crystal & symmetry & theory & shear modulus [GPa] & Young's modulus [GPa] \\
\hline
Sr2Pd2Sn & Fdd2 & r²SCAN+rVV10 & 24 & 63 \\
AgFeMo2O8 & C2/c & r²SCAN+rVV10 & 23 & 57 \\
A15 W3Si & Pm-3n & DFT (r2SCAN) & 153 & 392 \\
HfTi2O6 & C2/m & r²SCAN+U & 78 & 203 \\
Cu3GaS4 & Pmn21 & DFT (r2SCAN) & 27 & 74 \\
Y3Te4 & C2/m & r²SCAN+rVV10 & 28 & 69 \\
perovskite YVO3 & Pnma & r²SCAN+rVV10 & 93 & 242 \\
BiSb2Te3 & P-3m1 & r²SCAN+rVV10 & 21 & 52 \\
Zr2FeSi2 & C2/m & DFT (r2SCAN) & 96 & 236 \\
Fe3AlC & R-3m & DFT (r2SCAN) & 83 & 213 \\
Mo31O45(TeO3) & R3 & r²SCAN+U & 57 & 156 \\
Ag2HgSiSe4 & I-42m & DFT (r2SCAN) & 14 & 39 \\
ordered FeGe0.5Si0.5 & P4/mmm & DFT (r2SCAN) & 85 & 228 \\
PbZn2GeN4 & Pmn21 & DFT (r2SCAN) & 76 & 195 \\
CdInPSe & R3m & r²SCAN+rVV10 & 24 & 63 \\
Ni4Ga3Si & R3 & DFT (r2SCAN) & 81 & 211 \\